Computed values

An O atom (bonded to 3 In and 1 Ga; 2.78 Å from the defect) at an O vacancy holding two H (charge +2; as one H on metal and a hydroxyl; the missing O was bonded to 3 Ga; nearest metals Ga at 1.6 Å, Ga at 2.1 Å, Ga at 2.7 Å, Ga at 2.9 Å and In at 3.4 Å) in amorphous InGaZnO4 (cooled at 3 K/ps) was studied in LAK on r2SCAN geometries (remark: such values missed their lab check; a learned potential made the glass; includes a lasting rearrangement of the glass), where its ¹⁷O quadrupole coupling C_Q (eQV_zz/h) equals 2.54 MHz.
The γ-line for a rigid shift of 1/3[1-100] on the (0001) plane of Ru [No. 194] (under 2% tensile biaxial strain in the plane) was studied in DFT-r2SCAN (remark: not checked against measurements), where its unstable SFE with out-of-plane relaxation only equals 1039 mJ/m², its normalized displacement at the GSFE curve maximum, with atoms relaxed only normal to the fault plane equals 0.58, its theoretical shear strength from the maximum slope of the γ-surface slip path, with relaxation only perpendicular to the slip plane equals 18.49 GPa and its γ-surface energy at the full slip vector, atoms relaxed only perpendicular to the slip plane equals 739 mJ/m².
the reactant complex of the gas-phase oxidative addition RhCl(CO) + SiH2Cl2 → Rh(SiH2Cl)Cl2(CO) (triplet) was studied in ωB97M-V//ωB97X-D3(BJ) (remark: not checked against measurements), where its enthalpy minus the summed enthalpies of the isolated reactants, all at 298 K equals -43.7 kJ mol⁻¹.
an adlayer of NH3 on Co/Si-terminated CoSi2(110) (1.21 nm² cell) was studied in rev-vdW-DF2, where its work function for an areal density of 0.8 adsorbates per nm² equals 4.33 eV, its mean Bader charge per adsorbate at 0.8 per nm² equals 0.12 e, its work function for an areal density of 3.3 adsorbates per nm² equals 2.84 eV, its mean Bader charge per adsorbate at 3.3 per nm² equals 0.06 e, its work function for an areal density of 4.9 adsorbates per nm² equals 2.51 eV and its mean Bader charge per adsorbate at 4.9 per nm² equals 0.01 e.
the gas-phase ion-pair formation e⁻ + CF3CF=CHF → CF3CFCH⁺ (rearranged) + F⁻ + e⁻ (parent molecule: (Z)-1,2,3,3,3-pentafluoropropene) was studied in PBE0-D3(BJ)//ωB97X-D3(BJ) (remark: not checked against measurements), where its thermochemical onset at 0 K equals 9.63 eV.
Within CCSD(T)//ωB97X-D3(BJ), the gas-phase dissociative ionization e⁻ + MgCl(NCO) → Mg(NCO)⁺ + Cl + 2 e⁻ (remark: not checked against measurements) is found to have a thermochemical onset at 0 K of 12.52 eV.
One Ar atom in SiO2 (amorphous) (at one cell's bottleneck, in a ring of 9 Si and 9 O atoms, centred 2.57 Å from the nearest atom of the undisturbed glass, closest contact Ar to O 2.78 Å) was studied in rev-vdW-DF2 on r2SCAN+rVV10 geometries (remark: not checked against measurements; a learned potential made the glass), where its overall permeation barrier along the optimal minimum-energy path (MEP) through the glass, referenced to the isolated gas species equals 0.26 eV and its migration barrier from the lowest-energy site to the highest saddle point on the most favorable path through the glass equals 0.48 eV.
a free-standing (010) film of 10 cation layers cut from β (C2/m) Ga2O3 (indexed on a 12.2 × 3.0 × 5.8 Å cell, with 2 × (O replaced by 2 F) on each face per 69 Å² cell) was studied in r2SCAN+rVV10 (remark: not checked against measurements), where its mean bond length of F bound to 1 cation (at the face with the higher vacuum level) equals 1.78 Å, its mean Bader charge of F bound to 1 cation (at the face with the higher vacuum level) equals -0.72 e, its ⟨M–F⟩ bond length of 2-coordinated F at the higher-vacuum-level termination equals 1.97 Å, its Bader charge averaged over F atoms bound to 2 cations on the face of higher vacuum level equals -0.75 e, its ⟨M–O⟩ bond length of 2-coordinated O at the higher-vacuum-level termination equals 1.80 Å and its Bader charge averaged over O atoms bound to 2 cations on the face of higher vacuum level equals -1.20 e.
The reaction Si2H5* + H* → SiH2* + SiH4(g) (elimination from an adsorbed fragment; the group's SiH3 leaves with the other site's H, and its Si atom bonds to that site) at the two atoms of one dimer (Si-Si2H5 and Si-H) on otherwise H-terminated Si(001)-(2×1) (2.36 nm² cell) was studied in r2SCAN+rVV10 (remark: not checked against measurements), where its reaction energy with products at infinite separation equals 1.35 eV, its reaction energy ΔE before by-product desorption, products adsorbed equals 1.12 eV and its energy of desorption of the gaseous product equals 0.23 eV.
Within r2SCAN+rVV10, the reaction [C5H7O2]* + MoO2Cl2 → Cl* + [C5H7O2]MoO2Cl at a full inhibitor layer of acetylacetone (enol) (bound by Hacac + NH2* → C5H7O2* + NH3; 3.4 per nm²) on a-Si3N4 with an areal density of 4.3 per nm² for NH2 and 4.3 per nm² for NH (1.16 nm² cell) (remark: one patch of a glass that a learned potential made; the slab has a lower form) is found to have a transition-state Mo–O distance (reacting atoms) of 2.38 Å, a transition-state Cl–Si distance (reacting atoms) of 2.37 Å, a transition-state Mo–Cl distance (reacting atoms) of 2.47 Å and a transition-state O–Si distance (reacting atoms) of 2.31 Å.
MoOF4 adsorbed on a full inhibitor layer of (dimethylamino)trimethylsilane (bound by SiMe3(NMe2) + H* → SiC3H9* + C2H7N; 2.7 per nm²) on amorphous Al2O3 with 7.2 OH/nm² (1.11 nm² cell) was studied in HSE06-D3(BJ)//r2SCAN+rVV10 (remark: not checked against measurements; one patch of a glass that a learned potential made; the slab has a lower form), where its energy of molecular adsorption, with negative values meaning bound equals -0.72 eV.
Within ωB97X-D3(BJ), gaseous GeCl2(NCMe) (name: (acetonitrile)dichlorogermanium) is found to have a net Hirshfeld charge on the Ge atom of 0.30 e, a Hirshfeld charge q(Cl) per atom of -0.25 e and a Hirshfeld charge on the acetonitrile ligand of 0.20 e.
Within r2SCAN + spin-orbit coupling + Boltzmann transport with a constant mean free path, B2 YCd [No. 221] (r2SCAN structure) (remark: the same calculation in r2SCAN missed its lab check) is found to have an effective carrier density derived from the magnitude of the averaged Hall coefficient at 295 K of 4.19 ×10²² cm⁻³ and a ratio of Hall mobility to mean free path (in nm) at 295 K of 1.13 cm²/(V s).
the gas-phase ligand exchange HfCl4 + SiH2I2 → HfCl3I + SiH2ClI was studied in transition-state theory with Eckart tunneling on ωB97M-V//ωB97X-D3(BJ) (remark: not checked against measurements), where its log10 of the high-pressure-limit rate constant (cm³ molecule⁻¹ s⁻¹) at 100 °C equals -26.4, its log10 of the high-pressure-limit rate constant (cm³ molecule⁻¹ s⁻¹) at 200 °C equals -24.0, its log10 of the high-pressure-limit rate constant (cm³ molecule⁻¹ s⁻¹) at 300 °C equals -22.4 and its log10 of the high-pressure-limit rate constant (cm³ molecule⁻¹ s⁻¹) at 400 °C equals -21.2.
A Ga atom (neighbours O at 1.81, 1.84, 1.85 and 1.87 Å; nearest metal Zn at 3.07 Å; 2.66 Å from the defect) at interstitial H (charge 0; as H on metal; nearest metals Ga at 1.7 Å, Ga at 2.7 Å, In at 2.9 Å, Ga at 3.0 Å and Ga at 3.1 Å) in amorphous indium gallium zinc oxide with an atomic ratio of In:Ga:Zn = 1:2:1 was studied in LAK on r2SCAN geometries (remark: a learned potential made the glass; the isotropic part lacks core polarization; this form is never the stable one in HSE06), where its isotropic ⁶⁹Ga hyperfine interaction A_iso equals -40.3 MHz, its smallest-magnitude principal component of the ⁶⁹Ga HFC tensor equals -37.5 MHz, its intermediate-magnitude principal value of the ⁶⁹Ga hyperfine tensor equals -40.8 MHz and its ⁶⁹Ga HFC tensor principal value of greatest magnitude equals -42.5 MHz.
A complex of a nitrogen dopant on an oxygen site and a germanium dopant on an indium site in cubic In2O3 (charge +3, spin 1/2, on the In site with 6 O at a mean 2.19 Å, about C1 symmetry, nucleus: In with 6 O at 2.11 to 2.33 Å, 3.19 Å from the atom with the most spin) was studied in DFT-HSE06 (remark: the isotropic part lacks core polarization), where its ¹¹⁵In isotropic hyperfine constant equals 34.8 MHz and its anisotropic ¹¹⁵In hyperfine interaction constant b (A∥ = a + 2b) equals 5.72 MHz.
Ta(NH2)I4* → Ta(NH)I4* + H* on the N-terminated ε-TaN(10-11) surface was studied in rev-vdW-DF2 (remark: the barrier may be far too high, as the path may not begin at the reactant's lowest pose), where its N-H separation at the saddle point for the dissociating bond equals 1.32 Å, its imaginary frequency of the transition state (magnitude, rigid slab) equals 1498 cm^-1, its total net Bader charge of the adsorbed species in the TS geometry equals -0.71 e and its ZPE correction to the forward barrier equals -0.16 eV.
HN(CH3)2/W(110) was studied in rev-vdW-DF2 (remark: this method missed its lab check on binding energies), where its harmonic Gibbs free energy of adsorption at 10 Pa and 200 °C equals -0.10 eV, its harmonic Gibbs free energy of adsorption at 10 Pa and 300 °C equals 0.15 eV and its harmonic Gibbs free energy of adsorption at 10 Pa and 400 °C equals 0.40 eV.
the reaction MoCp(CO)2(NO)* → MoCp(CO)(NO)* + CO* on Mo(321) precovered with 1.8 (Cp) per nm² (1.67 nm² cell) was studied in rev-vdW-DF2 (remark: this method missed its lab check on clean surfaces' barriers), where its transition-state energy referenced to the vapor-phase reactant equals -5.19 eV and its transition-state energy relative to that on the clean surface, both referenced to the gas phase equals 0.63 eV.
Within DFT-r2SCAN, a Ga atom (bonded to 4 O; 3.05 Å from the defect) at interstitial H (charge -1; as a hydroxyl; nearest metals Zn at 2.4 Å, Zn at 2.6 Å, Zn at 2.6 Å, Ga at 2.7 Å and In at 2.7 Å) in amorphous In-Ga-Zn oxide (In:Ga:Zn = 1:1:4) (remark: not checked against measurements; a learned potential made the glass; the structure isn't a minimum in HSE06; it may ionize in a larger cell; metals trap two of the electrons, and in HSE06 such forms are almost never as stable as charge +1; without the cell's charged background, about 0.2 eV higher per unit of positive charge; with the core hole its sign may differ) is found to have an initial-state Ga 1s core-level binding energy shift relative to the Ga average in the defect-free film of 0.01 eV and an initial-state gallium 1s core-electron binding energy minus that of the same atom without the defect of 0.02 eV.
Substitutional chlorine in diamond (C) (charge 0, spin 3/2, about C2v symmetry, nucleus: C with 4 C at 1.51 to 1.58 Å, 3.2 Å from the atom with the most spin, mean of 4 alike) was studied in r2SCAN on HSE06 geometries (remark: the ground state is unsure; in a test radical the isotropic part was over 25% off the all-electron value), where its isotropic ¹³C hyperfine coupling constant equals 8.37 MHz and its anisotropic ¹³C HFC A_aniso (A∥ = A_iso + 2A_aniso) equals 0.42 MHz.
Ga-substituted Pbca Hf0.5Zr0.5O2 (antipolar orthorhombic), Ga/(all cations) = 6.25%, compensating O vacancy site fraction = 1.56% (clamped to the polar phase's (001) plane at -3% biaxial strain, in its own lowest orientation, one quasi-random Hf15Zr15Ga2O63 cell) was studied in DFT-r2SCAN (remark: not checked against measurements), where its smallest pseudocubic lattice constant equals 4.887 Å, its intermediate-length cell edge in the pseudocubic setting equals 5.106 Å and its longest pseudocubic axis equals 5.275 Å.
Within LAK on r2SCAN geometries, the nearest metal to an H on metal at an O vacancy holding one H (charge +1) in amorphous indium gallium zinc oxide with an atomic ratio of In:Ga:Zn = 10:1:1 (remark: such values missed their lab check, which had only other elements; a learned potential made the glass) is found to have a site-averaged magnitude of C_Q for ¹¹⁵In (11 sites with In in that position) of 169 MHz, a minimum magnitude of the ¹¹⁵In quadrupolar coupling constant C_Q over 11 In sites of 61 MHz, a magnitude of the ¹¹⁵In NQCC C_Q, highest of 11 In-occupied sites of 317 MHz, a standard deviation (1σ) of the magnitude of the ¹¹⁵In quadrupolar coupling constant C_Q over 11 In sites of 81 MHz, a size of the quadrupole coupling C_Q of ¹¹⁵In (mean over the 7 sites where it's bonded to 4 O and 1 H) of 192 MHz and a size of the quadrupole coupling C_Q of ¹¹⁵In (mean over the 3 sites where it's bonded to 5 O and 1 H) of 151 MHz.
a single copper adatom on Cu(110) under a 3% biaxial tensile strain was studied in transition-state theory on PBEsol with r2SCAN+rVV10's prefactor (remark: not checked against measurements; the prefactor is assumed, and may be tenfold off), where its adatom-surface atom exchange rate per path at 25 °C equals 320000 s⁻¹, its adatom-surface atom exchange rate per path at 100 °C equals 7.5e+06 s⁻¹, its adatom-surface atom exchange rate per path at 250 °C equals 2.8e+08 s⁻¹ and its adatom-surface atom exchange rate per path at 400 °C equals 2.1e+09 s⁻¹.
Within ωB97X-D3(BJ), gaseous Co(SiCl3)(CO)2⁺ (doublet, cation of: dicarbonyl(trichlorosilyl)cobalt) is found to have a net Hirshfeld charge on the Co atom of 0.17 e, a Hirshfeld charge on the trichlorosilyl ligand of 0.44 e, an algebraically smallest Hirshfeld charge of an individual carbon monoxide ligand of 0.17 e, a most positive carbonyl ligand charge (Hirshfeld) of 0.21 e, a Hirshfeld ρ_s(Co) of 1.18 and a Hirshfeld spin population on the trichlorosilyl ligand of -0.14.
gaseous TaEt (name: ethyltantalum) was studied in ωB97M-V//ωB97X-D3(BJ), where its ΔE_relax (cation, neutral geometry → rearranged cation geometry) equals -0.21 eV and its ΔE for anion relaxation from the neutral equilibrium structure equals -0.07 eV.
a slab model of the tetragonal HfO2 (110) surface (P42/nmc, free-standing, 6 cation layers) (indexed on a 3.6 × 3.6 × 5.2 Å cell, with 2 NH3 taken up on each face per 26 Å² cell) was studied in HSE06 on r2SCAN+rVV10 geometries (remark: not checked against measurements; the film left that phase as it relaxed, and what it became depends on the search; the phase may yet survive in DFT), where its surface excess energy per unit area relative to the parent crystal and gaseous NH3 at 0 K, averaged over both sides equals 0.321 J/m² and its relative energy ΔE taking the bulk m-phase (P21/c) and isolated NH3 at 0 K as zero equals 241.4 meV per cation.
Within a mean-field microkinetic model on r2SCAN+rVV10//rev-vdW-DF2 (worse than guessing on published processes), thermal ALD of TiAl on Al-terminated γ-TiAl(110) from Ti(N(CH3)2)4, then AlH3(N(CH3)3) (doses: 10 Pa for 2 s then 100 Pa for 10 s, with 5 s purges) (remark: this model missed its lab check; the model has no sink for the precursor's carbon, so any that stays limits growth; some by-products' volatility is assumed; saturation is unsure, as dense layers rebuild the surface; the slab's lower magnetic state isn't used; no growth of TiAl, with solid AlN favoured; that may be false, as this functional puts deposition too far uphill; the co-reactant alone keeps depositing its own metal; a gap in growth may be false, as a full layer can jam in the model) is found to have a net Al deposition per ALD cycle at 400 °C of 0.00 atoms/nm² and a net Ti deposition per ALD cycle at 400 °C of 0.00 atoms/nm².
the decomposition of adsorbed Al(N(CH3)2)Br2 to adsorbed AlBr2 and N(CH3)2 on aluminum-terminated Al3Ta(110) was studied in rev-vdW-DF2, where its Al-N separation at the saddle point for the dissociating bond equals 2.95 Å, its imaginary frequency of the transition state (magnitude, rigid slab) equals 180 cm^-1, its total net Bader charge of the adsorbed species in the TS geometry equals -1.18 e and its ZPE correction to the forward barrier equals -0.05 eV.
one Pt atom on free-standing graphene with a Stone-Wales defect was studied in HSE06+rVV10 on r2SCAN+rVV10 geometries (remark: not checked against measurements; assumes that the spin changes freely), where its ΔE‡ for passage through the sheet, relative to the landing site equals 4.70 eV.
B1-phase Al0.83Sc0.17N with Lu occupying 16.7% of cation sites (stress-free, one quasi-random Al32Sc8Lu8N48 cell) was studied in DFT-r2SCAN (remark: the same calculation in r2SCAN+rVV10 missed its lab check), where its ΔE relative to wurtzite equals 214.0 meV per formula unit.
Within r2SCAN+rVV10, the reaction P=O + H2O → P(OH)-OH of one molecule with one P=O bond in borophosphosilicate glass (BPSG) with 3 B and 2 P atoms per 14 Si atoms (Si28B6P4O75 cell) (at one 1.45 Å bond picked as typical, with the attacked P bonded to O at 1.45, O at 1.56, O at 1.57 and O at 1.61 Å, and the double bond's O to 1 P, in the product) (remark: the glass is a bond-switching model) is found to have a q_Bader(attacked P) of 3.75 e, a Bader charge of the double-bond O of -1.39 e, a Bader charge of the oxygen from the molecule of -1.40 e and a Bader charge on the transferred H atom of 0.67 e.